Simulation summary

crystal; space group; method; density [g/cm³]; energy above competing phases [meV/atom]; cohesive energy [eV/atom]
orthorhombic Ba1 S1 Se2 Ti1; Cmc21, no. 36; r2SCAN+rVV10; 5.01; 5; 4.97
Ni2Os(CN)6; P-31m; r2SCAN; 3.96; 224; 5.90